Simulation summary

- Pb_1 on Ag(111): transition-state theory on RPBE with r2SCAN+rVV10's prefactor (remark: the same calculation in r2SCAN+rVV10 missed its lab check on barriers; only a scale, as the barrier is under 3 kT) adatom hop rate per path along the easy diffusion direction at 25 °C 2.2e+11 s⁻¹, adatom hop rate per path along the easy diffusion direction at 100 °C 2.9e+11 s⁻¹, adatom hop rate per path along the easy diffusion direction at 250 °C 3.9e+11 s⁻¹, adatom hop rate per path along the easy diffusion direction at 400 °C 4.7e+11 s⁻¹
- single W adatom on Cu(111) with Co in a quarter of its top layer: transition-state theory on PBEsol (remark: not checked against measurements; the adatom is metastable, as it's lower once it enters or rearranges the surface; the added element's arrangement is assumed; the prefactor is assumed, and may be tenfold off) adatom hop rate per path along the easy diffusion direction at 25 °C 3.2e-08 s⁻¹, adatom hop rate per path along the easy diffusion direction at 100 °C 0.00048 s⁻¹, adatom hop rate per path along the easy diffusion direction at 250 °C 30 s⁻¹, adatom hop rate per path along the easy diffusion direction at 400 °C 15000 s⁻¹
- adsorbed Ni monomer on compressively strained Rh(111) (1.5%, biaxial): transition-state theory on PBEsol (remark: not checked against measurements; functionals disagree on its spin) adatom hop rate per path along the easy diffusion direction at 25 °C 6.6e+09 s⁻¹, adatom hop rate per path along the easy diffusion direction at 100 °C 2.1e+10 s⁻¹, adatom hop rate per path along the easy diffusion direction at 250 °C 8.3e+10 s⁻¹
- N_1 on Al(100): transition-state theory on r2SCAN+rVV10 (remark: this method missed its lab check on barriers) adatom hop rate per path along the easy diffusion direction at 25 °C 17000 s⁻¹, adatom hop rate per path along the easy diffusion direction at 100 °C 1.1e+06 s⁻¹, adatom hop rate per path along the easy diffusion direction at 250 °C 1.2e+08 s⁻¹, adatom hop rate per path along the easy diffusion direction at 400 °C 1.7e+09 s⁻¹
- a single Al adatom on W(211): transition-state theory on PBEsol (remark: the same calculation in r2SCAN+rVV10 missed its lab check on barriers) adatom hop rate per path along the easy diffusion direction at 25 °C 83000 s⁻¹, adatom hop rate per path along the easy diffusion direction at 100 °C 3e+06 s⁻¹, adatom hop rate per path along the easy diffusion direction at 250 °C 1.7e+08 s⁻¹, adatom hop rate per path along the easy diffusion direction at 400 °C 1.7e+09 s⁻¹
- adsorbed Ni monomer on compressively strained Ta(110) (3%, biaxial): transition-state theory on r2SCAN+rVV10 (remark: not checked against measurements) adatom hop rate per path along the easy diffusion direction at 25 °C 23000 s⁻¹, adatom hop rate per path along the easy diffusion direction at 100 °C 900000 s⁻¹, adatom hop rate per path along the easy diffusion direction at 250 °C 5.8e+07 s⁻¹, adatom hop rate per path along the easy diffusion direction at 400 °C 5.9e+08 s⁻¹
- one Cu adatom on pseudomorphic 2 ML Cu/Pt(111): transition-state theory on PBEsol (remark: not checked against measurements; a lower route may have been missed; it's partly embedded in the top layer; the added element's arrangement is assumed) adatom hop rate per path along the easy diffusion direction at 25 °C 4.5e+09 s⁻¹, adatom hop rate per path along the easy diffusion direction at 100 °C 1.8e+10 s⁻¹, adatom hop rate per path along the easy diffusion direction at 250 °C 8.9e+10 s⁻¹, adatom hop rate per path along the easy diffusion direction at 400 °C 2.2e+11 s⁻¹
- a single Ag adatom on monolayer MoS2 under 3% of biaxial tension: transition-state theory on PBEsol with r2SCAN+rVV10's prefactor (remark: the same calculation in r2SCAN+rVV10 missed its lab check on barriers) adatom hop rate per path along the easy diffusion direction at 25 °C 6.2e+10 s⁻¹
- single Mo atom adsorbed on the pristine β-Si₃N₄(0001) surface: transition-state theory on HSE06//r2SCAN+rVV10 with r2SCAN+rVV10's prefactor (remark: the same calculation in r2SCAN+rVV10 missed its lab check on barriers; the surface is metastable, as it has a lower form) adatom hop rate per path along the easy diffusion direction at 25 °C 1.2e-32 s⁻¹, adatom hop rate per path along the easy diffusion direction at 100 °C 1.1e-23 s⁻¹, adatom hop rate per path along the easy diffusion direction at 250 °C 1.7e-13 s⁻¹, adatom hop rate per path along the easy diffusion direction at 400 °C 7.9e-08 s⁻¹
- a single Ti adatom on Ti(0001) under 3% of biaxial tension: transition-state theory on r2SCAN+rVV10 with PBEsol's prefactor (remark: not checked against measurements) adatom hop rate per path along the easy diffusion direction at 25 °C 1.4e+08 s⁻¹, adatom hop rate per path along the easy diffusion direction at 100 °C 8.7e+08 s⁻¹, adatom hop rate per path along the easy diffusion direction at 250 °C 7.2e+09 s⁻¹, adatom hop rate per path along the easy diffusion direction at 400 °C 2.3e+10 s⁻¹
- a single Fe adatom on Pd(111): transition-state theory on r2SCAN+rVV10 with PBEsol's prefactor (remark: this method missed its lab check on barriers; the slab's magnetism may be an artefact; only a scale, as the barrier is under 3 kT) adatom hop rate per path along the easy diffusion direction at 400 °C 2.8e+11 s⁻¹
- Bi_1 on Hf(0001): transition-state theory on RPBE with PBEsol's prefactor (remark: the same calculation in r2SCAN+rVV10 missed its lab check on barriers; the slab's magnetism may be an artefact) adatom hop rate per path along the easy diffusion direction at 25 °C 6.4e+09 s⁻¹, adatom hop rate per path along the easy diffusion direction at 100 °C 1.8e+10 s⁻¹
- In/θ-TaN(0001) (single adatom, clean Ta-terminated surface): transition-state theory on rev-vdW-DF2 (remark: the same calculation in r2SCAN+rVV10 missed its lab check on barriers) adatom hop rate per path along the easy diffusion direction at 25 °C 6.1e+10 s⁻¹
- Ge/RuAl(110) (single adatom, bare surface): transition-state theory on r2SCAN+rVV10 with rev-vdW-DF2's prefactor (remark: this method missed its lab check on barriers; the program warned about an electronic state; the slab's magnetism may be an artefact; the prefactor is assumed, and may be tenfold off) adatom hop rate per path along the easy diffusion direction at 25 °C 6.6e-06 s⁻¹, adatom hop rate per path along the easy diffusion direction at 100 °C 0.028 s⁻¹, adatom hop rate per path along the easy diffusion direction at 250 °C 390 s⁻¹, adatom hop rate per path along the easy diffusion direction at 400 °C 76000 s⁻¹
- Pt₁ on 1.5% biaxially strained (tensile) graphene: transition-state theory on PBEsol with r2SCAN+rVV10's prefactor (remark: the same calculation in r2SCAN+rVV10 missed its lab check on barriers; only a scale, as the barrier is under 3 kT) adatom hop rate per path along the easy diffusion direction at 400 °C 1.4e+11 s⁻¹
- Ag/ZrN(100) (single adatom, bare surface): transition-state theory on r2SCAN+rVV10 (remark: this method missed its lab check on barriers; the program warned about an electronic state) adatom hop rate per path along the easy diffusion direction at 25 °C 6e+10 s⁻¹
- a single Pb adatom on Ru(0001), with a full layer of H in fcc hollows: transition-state theory on r2SCAN+rVV10 (remark: this method missed its lab check on barriers; the prefactor is assumed, and may be tenfold off; only a scale, as the barrier is under 3 kT) adatom hop rate per path along the easy diffusion direction at 25 °C 7.3e+11 s⁻¹, adatom hop rate per path along the easy diffusion direction at 100 °C 1.4e+12 s⁻¹, adatom hop rate per path along the easy diffusion direction at 250 °C 3.2e+12 s⁻¹, adatom hop rate per path along the easy diffusion direction at 400 °C 5.4e+12 s⁻¹